Computed values

DFT (r2SCAN) predicts that B at the coherent interface of Ir(111) with Ru(0001) (most stable site, one solute atom per 0.77 nm², matched at 1:1 surface cells, rotated by 0°, Ru strained by 0.5% and 0.5%) (remark: an idealized interface, with no sites tried inside the Ru) has a nearest Ir neighbor distance of the B solute of 2.06 Å, a Bader charge of solute B of 0.36 e and a site volume of the B solute from Voronoi tessellation of 8.7 Å^3.